DFT results

a-InGaZnO (In:Ga:Zn = 1:3:2), O atom (bonded to 3 Ga at 1.84 to 1.90 Å), defect-free quenched configuration #5; LAK on r2SCAN geometries (remark: such values missed their lab check; a learned potential made the glass); C_Q (e²qQ/h) of ¹⁷O: 5.17 MHz
gaseous Al(O)H, name: hydridooxoaluminium; ωB97M-V//ωB97X-D3(BJ); O 2p character of the orbital vacated on vertical ionization: 86 %; Al 3p character of the orbital vacated on vertical ionization: 12 %; hole-orbital RMS radius (vertical ionisation): 1.1 Å
PdBe5 (space group F-43m), r2SCAN structure; PBEsol + Boltzmann transport with a constant mean free path (remark: the same calculation in r2SCAN missed its lab check); apparent carrier conc. n_Hall at 295 K (from magnitude of avg. R_H): 0.739 ×10²² cm⁻³; μ_H/λ at 295 K (mean free path λ in nm): 3.25 cm2/V·s
abstraction reaction SiH2I2 + CH3 → SiH2I + CH3I in the gas phase; collision-limit rate theory on ωB97M-V//ωB97X-D3(BJ) (remark: no saddle was found, and the real rate may be far lower; a second search found a slower path, over a saddle); log10 of the upper-bound bimolecular rate constant in cm³/(molecule·s) at 100 °C (high-pressure limit): -18.3; log10 of the upper-bound bimolecular rate constant in cm³/(molecule·s) at 200 °C (high-pressure limit): -16.2; log10 of the upper-bound bimolecular rate constant in cm³/(molecule·s) at 300 °C (high-pressure limit): -14.9; log10 of the upper-bound bimolecular rate constant in cm³/(molecule·s) at 400 °C (high-pressure limit): -14.0
amorphous Al2O3 surface with an OH density of 7.2 nm⁻², reaction O-H* + MoCl5 → O-MoCl4* + HCl at a full inhibitor layer of aniline (bound by aniline + OH* → C6H6N* + H2O; 4.5 per nm²), simulation cell cross-section 1.11 nm²; r2SCAN+rVV10 (remark: not checked against measurements; from a constrained structure, not a true saddle; one patch of a glass that a learned potential made; the slab has a lower form); apparent barrier (transition state vs. separated reactants): 3.30 eV; E_a from the adsorbed state: 3.95 eV; shift of the transition-state energy by the inhibitor, inhibited less uninhibited surface, each at its best site: 4.62 eV
formation of Me-amd* and O* from CH3NC(CH3)(O)NCH3* on the (111) surface of nickel, Me-amd: N,N'-dimethylacetamidinate; optB88-vdW//rev-vdW-DF2 (remark: not checked against measurements); reaction energy with each species adsorbed separately: -1.31 eV
non-crystalline TiO2, one Ar atom; r2SCAN on r2SCAN+rVV10 geometries (remark: not checked against measurements; a learned potential made the glass); solution energy at the most stable site (relative to the free gas, negative if bound, median of 5 cells): 1.36 eV
non-crystalline Si4O5N2, reaction Si-N + H2O → Si-OH + H-N of one molecule with one Si-N bond, one representative 1.73 Å bond, attacked Si coordinated by 2 O and 2 N, leaving N by 3 Si at 131° and 131° to that bond; r2SCAN+rVV10 (remark: barely checked against measurements; a learned potential made the glass; probably about 0.2 eV too low, to judge by coupled cluster on molecules; the attacked bond doesn't fully break; a higher saddle may lie on the way); reaction barrier measured from the free molecule and the empty glass: 1.33 eV; reaction barrier measured from the molecule's most stable state beside the bond: 2.03 eV